DFT results

Calculations on a (110) thin film of MgSc₃In₂ (about 8 Å thick) with HSEsol yield a work function of 4.10 eV. Calculations on Si substituting for As in LaRhAsO in P4/nmm (1 in 8) with PBEsol+DMFT yield a largest lasting moment of a d shell in the paramagnet of 0.123 μB and a largest instantaneous moment of a d shell of 1.218 μB. Calculations on a W atom occupying a Nb lattice site (WNb) in TaNbN in P3̄m1, No. 164 (1 in 8) with GGA-PBEsol yield a density of states within about 0.4 eV of the Fermi level of 0.420 states/eV per atom. Calculations on a neutral vanadium antisite on the Mo site (next to 8 Mo) in VMo₈ in I4/mmm, No. 139 (27-atom cell, Mo-rich) with PET-OMAD-S (machine-learned potential) yield a formation energy of 0.03 eV.